Within GGA-PBEsol, Cd2Ge2AsP3 (space group C2) is found to have a directional harmonic mean hole mass ⟨1/m_h*⟩⁻¹ of 0.104 m₀, a G_VRH of 34.85 GPa, an isotropic Young's modulus in the Voigt–Reuss–Hill (VRH) scheme of 89.68 GPa, a highest Γ-point phonon frequency of the simulation cell of 370.2 1/cm, a mixing energy relative to CdGeP2 and CdGeAs2 in the I-42d structure of 2.867 meV atom⁻¹ and a VRH Poisson's ratio of 0.287.

In4GaAs5 (space group I-4) was studied in GGA-PBEsol, where its volume per atom equals 27.0 Å³ per atom.

Within optPBE-vdW, Pt2Ge (space group P63/mmc) is found to have a density of electronic states g(E) within roughly 0.2 eV on either side of the Fermi level of 0.532 states/eV per atom.

SrB2Se4 (space group Cccm) was studied in HSE, where its calculated band gap equals 2.59 eV.

Mg2AgGaSe4 (space group I-42m) (under +3.38% shear between [100] and [001]) was studied in HISS, where its calculated band gap equals 2.87 eV.

Within GGA-PBEsol, K2TlPO4 (space group Imm2) (remark: doubtful) is found to have an electron effective mass m* of 1.09 m₀.

Within GGA-PBEsol, Nb2Ti2CN3 (space group Pm) (on the lattice of Nb2W2CN3) is found to have a calculated band gap of 0.00 eV.

Ga4AlBAs6 (space group P3m1) was studied in r²SCAN (remark: doubtful), where its c-axis κ_lat at 300 K equals 14.27 W/(m K).

CdPbGe2P4 (space group I-4) was studied in GGA-PBEsol, where its volume per atom equals 23.1 Å³ per atom.

Within SevenNet-l3i5 (machine-learned potential), Eu4O4SeS (space group C2/m) is found to have an aggregate shear-wave velocity V_S of 2.244 km s⁻¹ and a θ_D from elastic constants of 280.2 K.

Within HSE, PbGe2Si3N8 (space group R-3m) is found to have a calculated band gap of 1.97 eV.

ZrCu2Ge (space group Fm-3m) was studied in GGA-PBEsol, where its enthalpy of formation equals -0.17 eV per atom.

Within r²SCAN, Mg2CdZnO4 (space group R-3m) is found to have a Tr(κ_L)/3 at 300 K of 8.105 W/(m K), an in-plane (⊥ c) lattice thermal conductivity at 300 K of 9.323 W/(m K), a c-axis κ_lat at 300 K of 5.670 W/(m K) and an average lattice thermal conductivity of the isotopically pure crystal at 300 K of 8.326 W/(m K).

CaGeS2 (space group Pm) was studied in SCAN+rVV10, where its electron effective mass m* equals 0.26 m₀.

W2Se3Te (space group Imm2) was studied in AM05 (remark: doubtful: it includes the strain energy of another functional's geometry), where its enthalpy of formation equals -0.44 eV per atom.

Within r²SCAN, Na2SnGeCl6 (space group R3) (uniaxial ε_[1-100] = -1.5%, ε_⊥ = 0) (remark: without LO-TO splitting) is found to have a maximum zone-center phonon frequency (no LO-TO splitting) of 294 1/cm.

Within LDA, MgHgO2 (space group R-3m) (remark: doubtful: it includes the strain energy of another functional's geometry) is found to have an enthalpy of formation of -1.80 eV per atom.

Within r²SCAN, TaVGa2 (space group Amm2) is found to have a density of electronic states g(E) within roughly 0.2 eV on either side of the Fermi level of 0.315 states/eV per atom and a mean Fermi speed of 3.648 10⁵ m/s.

WPtAu (space group P4/nmm) was studied in HISS, where its density of electronic states g(E) within roughly 0.2 eV on either side of the Fermi level equals 0.332 states/eV per atom.

Ag4SiGeSe6 (space group Cm) was studied in GGA-PBEsol (remark: without LO-TO splitting), where its maximum zone-center phonon frequency (no LO-TO splitting) equals 419 1/cm.

Within PET-OMat-S (machine-learned potential), Sr2CuZn (space group R3m) is found to have an enthalpy of formation of -0.17 eV per atom.

Sr4CdHgP2As2 (space group Pm) was studied in r²SCAN, where its volume per atom equals 29.9 Å³ per atom.

Within GGA-PBEsol, Ta3Pd2 (space group I4/mmm) is found to have a K_0 of 219 GPa.

Within PET-OMAD-S (machine-learned potential), CuInSTe (space group I212121) is found to have a volume per atom of 24.9 Å³ per atom.

Within HSE, CaZn3SeTe3 (space group R3m) (-1.6% biaxial strain in the (0001) plane) is found to have a calculated band gap of 2.26 eV.

MgRhCuSn (space group F-43m) was studied in HSE03, where its density of electronic states g(E) within roughly 0.2 eV on either side of the Fermi level equals 0.331 states/eV per atom, its mean Fermi speed equals 9.777 10⁵ m/s, its G_VRH equals 39.05 GPa, its isotropic Young's modulus in the Voigt–Reuss–Hill (VRH) scheme equals 106.0 GPa, its stiffness matrix element C11 equals 142.2 GPa and its stiffness matrix element C12 equals 113.8 GPa.

La2NiP2 (space group I4/mmm) was studied in CHGNet 0.3.0 (machine-learned potential) (remark: without LO-TO splitting), where its maximum zone-center phonon frequency (no LO-TO splitting) equals 364 1/cm.

BaIrTe (space group P-6m2) was studied in r2SCAN+rVV10 (remark: doubtful), where its mean Fermi speed equals 3.819 10⁵ m/s.

Y2NiCu (space group Amm2) (at the lattice parameters of La2NiCu) was studied in GGA-PBEsol, where its mean nearest-neighbour distance equals 2.737 angstrom and its mean bond length between the Y site and its 7 nearest neighbours equals 3.013 angstrom.

Within r²SCAN, TaRu2Cu (space group I-4m2) (remark: doubtful) is found to have a bulk resistivity at room temperature of 91.3 micro-ohm cm.

Within HISS, BeMg3O4 (space group I-42m) is found to have a calculated E_g (direct) of 6.780 eV.

Within rVV10, PtCd5 (space group P-6m2) is found to have a density of electronic states g(E) within roughly 0.2 eV on either side of the Fermi level of 0.368 states/eV per atom.